Computed values

phonons alone in PBEsol, with the spins held in order, at 300 K predicts that Fe4Ge (space group I4/m) has an electron MFP for e-ph scattering ℓ_e-ph(300 K) of 8.6 nm and an electron-phonon resistivity ρ_e-ph at T = 300 K of 17.56 μΩ-cm.